SiC [P63mc], Sn on Si's site at the stacking fault (4,1) on (0001), 4H polytype, Zhdanov numbers counted towards the Si face, charge 0, relative to its hexagonal site in the bulk; r²SCAN (VASP) (remark: not checked against measurements); site energy (0.3 Å from the fault's middle towards the cation face, in cubic stacking) 0.045 eV; site energy (2.2 Å from the fault's middle towards the anion face, in cubic stacking) 0.042 eV; site energy (2.8 Å from the fault's middle towards the cation face, in hexagonal stacking) 0.000 eV; site energy (4.7 Å from the fault's middle towards the anion face, in cubic stacking) 0.040 eV; site energy (9.8 Å from the fault's middle towards the anion face, in cubic stacking) 0.044 eV